crystal & space group & system & method & computed energy gap [eV] & experiment \\
\hline
rocksalt rubidium fluoride & Fm-3m & with r2SCAN cell and atomic positions & HSE06 & 7.6 & band gap 10.3 eV (rock salt, mostly low-temperature values) \\